DFT results

With DFT-r2SCAN, we obtain for C8H10F2N6O3 in P-1 an Eg (r2SCAN, no SOC) of 3.12 eV.